Simulation summary

We ran HSE06 on RbInO2 in R-3m, #166 (remark: without LO-TO splitting) and found that its highest-frequency Γ mode without LO–TO splitting is 489 cm-1. When TlAg3S2 in C2/m is calculated with r²SCAN (remark: without LO-TO splitting), the highest-frequency Γ mode without LO–TO splitting is 276 cm-1. When chalcopyrite LiInTe2 is calculated with r²SCAN (remark: without LO-TO splitting), the highest-frequency Γ mode without LO–TO splitting is 316 cm-1. When ZrI2 in P63/mmc is calculated with HSE06+D3 (remark: without LO-TO splitting), the highest-frequency Γ mode without LO–TO splitting is 250 cm-1. When WOBr3 in P-1 is calculated with r²SCAN+rVV10 (remark: without LO-TO splitting), the highest-frequency Γ mode without LO–TO splitting is 484 cm-1. When ordered LiI0.5Br0.5 in P3m1, #156 is calculated with r²SCAN+D4 (remark: without LO-TO splitting), the highest-frequency Γ mode without LO–TO splitting is 341 cm-1. When Sr2H3I in P-3m1, #164 is calculated with r²SCAN+rVV10 (remark: without LO-TO splitting), the highest-frequency Γ mode without LO–TO splitting is 983 cm-1. We ran r²SCAN+rVV10 on Ba2Mg2SeS3 in Cm (remark: without LO-TO splitting) and found that its highest-frequency Γ mode without LO–TO splitting is 408 cm-1. We ran r²SCAN+rVV10 on LiZn4P3 in R3m, #160 (remark: without LO-TO splitting) and found that its highest-frequency Γ mode without LO–TO splitting is 357 cm-1. When TlPb2Se2Cl in I4/mmm, #139 is calculated with r²SCAN (remark: without LO-TO splitting), the highest-frequency Γ mode without LO–TO splitting is 142 cm-1. We ran r²SCAN on KSnF3 in P-1, #2 (remark: without LO-TO splitting) and found that its highest-frequency Γ mode without LO–TO splitting is 497 cm-1. We ran r²SCAN+rVV10 on KUO2(BO3) in P1, #1 (remark: without LO-TO splitting) and found that its highest-frequency Γ mode without LO–TO splitting is 1350 cm-1. We ran r²SCAN on SrCuScS3 in Cmcm (remark: without LO-TO splitting) and found that its highest-frequency Γ mode without LO–TO splitting is 318 cm-1. When LaAgCdAs2 in P3m1, #156 is calculated with r²SCAN+rVV10 (remark: without LO-TO splitting), the highest-frequency Γ mode without LO–TO splitting is 185 cm-1. When NbMoO5Cl in Pm, #6 is calculated with r²SCAN+rVV10 (remark: without LO-TO splitting), the highest-frequency Γ mode without LO–TO splitting is 1031 cm-1. We ran r²SCAN+rVV10 on pyrite-type CdSe2 (remark: without LO-TO splitting) and found that its highest-frequency Γ mode without LO–TO splitting is 272 cm-1. When BaBr2Cl4 in C2/m is calculated with r²SCAN (remark: without LO-TO splitting), the highest-frequency Γ mode without LO–TO splitting is 282 cm-1. We ran r²SCAN on BiCd2VO6 in Cmc2_1, #36 (remark: without LO-TO splitting) and found that its highest-frequency Γ mode without LO–TO splitting is 870 cm-1. We ran r²SCAN+rVV10 on ZnInSbTe in R3m (remark: without LO-TO splitting) and found that its highest-frequency Γ mode without LO–TO splitting is 193 cm-1. When TlAuCl4 in P-1, #2 is calculated with r²SCAN+rVV10 (remark: without LO-TO splitting), the highest-frequency Γ mode without LO–TO splitting is 341 cm-1. When NaIO3 in R3c, #161 is calculated with r²SCAN (remark: without LO-TO splitting), the highest-frequency Γ mode without LO–TO splitting is 791 cm-1. When anti-Ruddlesden-Popper Sr4P2O is calculated with r²SCAN (remark: without LO-TO splitting), the highest-frequency Γ mode without LO–TO splitting is 379 cm-1. We ran r²SCAN+rVV10 on RbInTe2 in I4/mcm, #140 (remark: without LO-TO splitting) and found that its highest-frequency Γ mode without LO–TO splitting is 188 cm-1. When Pb2SnBr6 in C2/m, #12 is calculated with r²SCAN+rVV10 (remark: without LO-TO splitting), the highest-frequency Γ mode without LO–TO splitting is 153 cm-1. When Cs2TlInF6 in Fm-3m, #225 is calculated with r²SCAN (remark: without LO-TO splitting), the highest-frequency Γ mode without LO–TO splitting is 498 cm-1. When Cs2TlBiF6 in Fm-3m, #225 is calculated with r²SCAN (remark: without LO-TO splitting), the highest-frequency Γ mode without LO–TO splitting is 457 cm-1. When WP2H in R-3m is calculated with r²SCAN+rVV10 (remark: without LO-TO splitting), the highest-frequency Γ mode without LO–TO splitting is 2388 cm-1. When Rb2NaZn3P3 in P-62m, #189 is calculated with r²SCAN (remark: without LO-TO splitting), the highest-frequency Γ mode without LO–TO splitting is 377 cm-1. When SnIBr in Pnma, #62 is calculated with r²SCAN+rVV10 (remark: without LO-TO splitting), the highest-frequency Γ mode without LO–TO splitting is 165 cm-1. We ran r²SCAN on KHCO2 in Imm2, #44 (remark: without LO-TO splitting) and found that its highest-frequency Γ mode without LO–TO splitting is 2847 cm-1. When NH4NaI2 in F-43m, #216 is calculated with r²SCAN+rVV10 (remark: without LO-TO splitting), the highest-frequency Γ mode without LO–TO splitting is 3256 cm-1. When PbPtO2 in Imma, #74 is calculated with r²SCAN (remark: without LO-TO splitting), the highest-frequency Γ mode without LO–TO splitting is 596 cm-1.